- Rh(111)/Li3PO4(110) stack: r2SCAN+rVV10 with HSE06 band edges electron barrier 4.64 eV